Computed values

At the DFT-r2SCAN level, substitutional Al on the O site (AlO) in tetragonal barium dioxide (I4/mmm) (1 of 32 replaced) shows a substitution energy of 4.7 eV.

According to DFT-PBEsol, substitutional P on the C site (PC) (site 4 of 6) in Sn3Si5C6Ge2 (P1) (1 of 12 replaced) (remark: doubtful: the cells may differ in a second way, such as a distortion that only some of them made, so their differences needn't come from the stated change) has a substitution energy of 0.2 eV.

At the r2SCAN+rVV10 level, substitutional Mn on the Co site (MnCo) in TlCoB2O6 (R-3) (1 of 4 replaced) (remark: doubtful: the cells may be in different spin or electronic states, so their differences needn't come from the stated change) shows a substitution energy of -1.3 eV.

At the DFT-PBEsol level, substitutional Na on the Zr site (NaZr) in cubic zirconium(IV) carbide (1 of 16 replaced) shows a substitution energy of 7.2 eV.

According to DFT-PBEsol, substitutional Pb on the Sb site (PbSb) in Ni3Sb (Pm-3n) (1 of 8 replaced) has a substitution energy of 1.5 eV.

According to DFT-r2SCAN, substitutional Li on the Ti site (LiTi) in AlB2-type titanium diboride (1 of 8 replaced) has a substitution energy of 3.4 eV.

At the DFT-HSE06 level, Y substituting for La in LaScC (Pmmn) (1 in 12) shows a substitution energy of -0.2 eV.

According to DFT-HSE06, substitutional Ni on the Ti site (NiTi) in C54-titanium disilicide (1 of 12 replaced) has a substitution energy of 2.3 eV.

At the DFT-HSE06 level, In substituting for Ge in Pt3Ge2Si2 (P-1) (1 in 10) shows a substitution energy of 0.4 eV.

According to DFT-r2SCAN, Fe substituting for Zn (next to 1 Se and 3 Te) in MgZn3Se2Te2 (P3m1) (1 in 12) (remark: doubtful: the run may have ended in a false, metastable or unconverged electronic or spin state) has a substitution energy of 1.5 eV.

According to DFT-HSE06, substitutional P on the S site (PS) in Sc4ZnS2 (P2_1/m) (1 of 8 replaced) (remark: doubtful: it includes the strain energy of another functional's geometry) has a substitution energy of 0.8 eV.

At the MACE-MPA-0 (machine-learned potential) level, substitutional Al on the Ge site (AlGe) (site 3 of 3) in Co7NiSiGe3 (Pm) (1 of 6 replaced) shows a substitution energy of -0.4 eV.

At the MS-PBEl level, P substituting for C in Nb3Al2C (P4132) (1 in 4) shows a substitution energy of 0.2 eV.

At the DFT-HSE06 level, Cu substituting for Pd in K2PdF3Cl (Amm2) (1 in 4) shows a substitution energy of -0.6 eV.

According to vdW-DF2, Cr substituting for Pt (site 2 of 2) in HfSnPt2Se8 (P2/m) (1 in 4) (remark: doubtful: it includes the strain energy of another functional's geometry) has a substitution energy of -1.0 eV.

At the DFT-PBEsol level, In substituting for Si in La3CuSiS7 (P63) (1 in 4) shows a substitution energy of 1.9 eV.

At the DFT (LDA) level, substitutional Zn on the In site (ZnIn) (site 1 of 2) in In2Al5As7 (R3m) (1 of 6 replaced) (remark: doubtful: it includes the strain energy of another functional's geometry) shows a substitution energy of 0.3 eV.

At the DFT-r2SCAN level, Ti substituting for Nb in Nb2Mn3Ge (P63/mmc) (1 in 12) (remark: doubtful) shows a substitution energy of -0.3 eV.

At the PET-OMAD-S (machine-learned potential) level, substitutional Te on the S site (TeS) in Nb2SC MAX phase (1 of 8 replaced) shows a substitution energy of 2.3 eV.

At the DFT-PBEsol level, substitutional Si on the Al site (SiAl) in Ti2Pd9Al (P4/mmm) (1 of 4 replaced) shows a substitution energy of 0.8 eV.

According to DFT-PBEsol, substitutional Ni on the Ir site (NiIr) in SrCaIr2Si2 (P4mm) (1 of 8 replaced) has a substitution energy of 0.8 eV.

At the DFT-PBEsol level, N substituting for O in AgSO4 (I-4) (1 in 16) shows a substitution energy of 3.3 eV.

At the MS1 level, Ag substituting for Hg in HgSe (P42/mnm) (1 in 16) (remark: doubtful: it includes the strain energy of another functional's geometry) shows a substitution energy of 0.8 eV.

At the DFT-PBEsol level, substitutional W on the Nb site (WNb) (8-fold site) in sodium triniobate (Ibam) (1 of 6 replaced) shows a substitution energy of 2.6 eV.

At the DFT-r2SCAN level, substitutional As on the Sn site (AsSn) (site 2 of 4) in Si6CSn4Ge (P1) (1 of 12 replaced) shows a substitution energy of 0.4 eV.

At the DFT-PBEsol level, Br substituting for S (next to 1 Ag, 1 Cd and 2 In) in AgCd2InS4 (Cm) (1 in 16) shows a substitution energy of 0.7 eV.

According to DFT-r2SCAN, substitutional Pt on the Ni site (PtNi) (site 2 of 3) in Y2Ni4Ge3Si (P-4m2) (1 of 16 replaced) has a substitution energy of -0.7 eV.

According to DFT-PBEsol, substitutional Cl on the Se site (ClSe) in a sheet of PtSSe (1 of 12 replaced) has a substitution energy of 0.7 eV.

At the DFT (LDA) level, substitutional C on the O site (CO) in La6Sn2NO (Fm-3m) (1 of 4 replaced) (remark: doubtful: it includes the strain energy of another functional's geometry) shows a substitution energy of 6.5 eV.

At the r2SCAN-L level, substitutional Pd on the Rh site (PdRh) in RhPtGe (F-43m) (1 of 8 replaced) (remark: doubtful: it includes the strain energy of another functional's geometry) shows a substitution energy of 0.0 eV.

At the DFT-r2SCAN level, substitutional P on the S site (PS) (site 2 of 4) in Y5S7 (C2/m) (1 of 21 replaced) shows a substitution energy of 1.8 eV.

According to DFT-r2SCAN, substitutional Co on the Rh site (CoRh) in Mg2RhAl3 (R-3m) (1 of 4 replaced) has a substitution energy of 1.8 eV.